Computed values

formula	symmetry	functional	cell volume per atom [Å³ per atom]
tetragonal FeTaNbO<sub>6</sub> (iron tantalum niobium oxide)	P4<sub>2</sub>nm	r2SCAN+U	11.6
La3FeSiS7	P63	r²SCAN	22.3